α-cristobalite SiO2(101) with 4.9 single silanols per nm², surface O atom (bonded to Si, and to Hf of the adsorbate; 0.4 Å below the adsorbate-free surface's top heavy atom) beside the adsorbed product of the step O-Hf(NEt2)3* → O-Hf(NEt2)(NEtCHMe)* + HNEt2 (earlier: Hf(NEt2)4 binds at O-H and loses NEt2 as HNEt2), coverage 0.61 per nm² by HSE06 ΔSCF on r2SCAN+rVV10 geometries (remark: its lab check passed, but had no case like this; the product may have lower forms) -> O 1s core-level binding energy (CLBE, from the surface's pre-adsorption vacuum level, aligned to one measured peak) 536.20 eV, ΔBE(O 1s) vs. the substrate peak -1.75 eV